Q: What does WC give for the (112̄0) face of hexagonal Cd₂Y (P6/mmm) (12.4 Å film) (remark: doubtful: it includes the strain energy of another functional's geometry)?
A: The surface formation energy is 1.2 J/m2.

Task: estimate the PET-MAD-S 1.6 (machine-learned potential) result for the (101̄0) face of hexagonal MoW₂N₃ (P6̄2m) (4.3 Å film).
Answer: surface formation energy 2.5 J/m2